At the rev-vdW-DF2 level, the band of the antisymmetric C-H stretch of CH3 bonded to N (the higher in wavenumber of 2 such; 5 modes per cell) at the reacting site after the step Mg-O-H* + Hf(NMe2)4 → Mg-O-Hf(NMe2)3* + HNMe2 (earlier: MgCp2 binds at O-H and loses Cp as CpH, then H2O replaces the grafted group's Cp with OH, releasing CpH) on hydroxylated α-cristobalite SiO2(101) (single silanols, 4.9 OH/nm²) (slab model with a cell area of 1.6 nm²) (remark: not checked against measurements; the product may have lower forms) shows an IR intensity per cell from the dynamic dipole normal to the surface of 22 km/mol.